DFT results

Zr5P2Se4 (C2/m, monoclinic), neutral P on the Se site (6-fold site), supercell of 33 atoms; HISS; DOS near E_F (about ±0.4 eV): 0.273 states/eV per atom
La2PtSe (lanthanum platinum selenide) (R-3m, rhombohedral), Cl-for-Se substitution, sublattice concentration 1/7; OFR2; DOS near E_F (about ±0.4 eV): 0.745 states/eV per atom